Compound & Space group & Case & Theory & EA [eV] \\
\hline
rhombohedral MgVN2 (10-10) surface & R-3m, no. 166 & 6.7 Å film & r2SCAN meta-GGA & 4.3 \\